compound & space group & method & result & expt. \\
\hline
BaCaCdO3 & Cmcm & r²SCAN & density 5.310 g/cm³; lattice constant a 3.748 Å; lattice constant c 8.919 Å; mean distance from the O site to its first shell of neighbours 2.355 Å & - \\
NaK2I3 & P-3m1 & r²SCAN & density 3.272 g/cm³; mean distance to the nearest neighbour 3.408 Å; lattice constant a 4.846 Å; lattice constant c 12.03 Å; mean distance from the Na site to its 6 nearest neighbours 3.305 Å & - \\
tetragonal barium oxide (BaO) & No. 136 & r²SCAN & density 4.704 g/cm³; mean distance to the nearest neighbour 2.574 Å; lattice constant a 6.975 Å; lattice constant c 4.450 Å; shortest distance from Ba to another atom 2.574 Å & BaO (Fm-3m): density 5.992 g/cm³ \\
LaAuSO2 & P21 & r²SCAN & density 6.516 g/cm³; mean distance to the nearest neighbour 2.142 Å; lattice constant a 4.051 Å; lattice constant b 6.794 Å; lattice constant c 7.569 Å; β of the conventional cell 101.9 ° & - \\
monoclinic ScInS3 & No. 11 & r²SCAN & density 3.647 g/cm³; mean distance to the nearest neighbour 2.507 Å; lattice constant a 6.471 Å; lattice constant b 3.852 Å; lattice constant c 9.444 Å; β of the conventional cell 98.07 ° & - \\
orthorhombic Ir5RhCo4 & No. 38 & PBEsol & density 17.25 g/cm³; mean distance to the nearest neighbour 2.561 Å; lattice constant a 3.732 Å; lattice constant b 3.733 Å; lattice constant c 17.96 Å; mean distance from Rh to its 12 nearest neighbours 2.633 Å & - \\
Ta5Pd & P4/mmm & PBEsol & density 16.30 g/cm³; mean distance to the nearest neighbour 2.807 Å; lattice constant a 3.282 Å; lattice constant c 9.564 Å; mean distance from the Pd site to its 8 nearest neighbours 2.808 Å & - \\
monoclinic MgCdZn2Te2Se2 & No. 5 & r²SCAN & density 5.030 g/cm³; mean distance to the nearest neighbour 2.562 Å; lattice constant a 13.68 Å; lattice constant b 6.045 Å; lattice constant c 6.059 Å; β of the conventional cell 116.2 ° & - \\